DFT results

Si(110) surface with each topmost Si atom bonded to one H atom, etch step H(g) → H (on the site's neighbour Si), with the surface's Si-Si parted (the first reaction of H• near the Si-Si chain bond of (*Si)(*SiH)2SiH), 1.25 nm² cell; r2SCAN+rVV10; r(Si–H) (newly formed bond, product) 1.49 Å